First-principles data

Within HSE06, a Ga atom (bonded to 3 N at 1.93 to 1.95 Å and 1 O at 1.94 Å; bonded to the added O; 1.6 Å into the Al0.25Ga0.75N from the interface at the N face (000-1) of Al0.25Ga0.75N) at an N dangling bond (backed by two Ga and one Al) with O in place of the N (charge 0; 1.2 Å into the Al0.25Ga0.75N from the interface at the N face (000-1) of Al0.25Ga0.75N) in a stack of Al2O3 on (0001) Al0.25Ga0.75N (remark: one small model of the interface; the glass has partly ordered) is found to have a net charge on Ga from ground-state IAO population analysis of 0.92 e.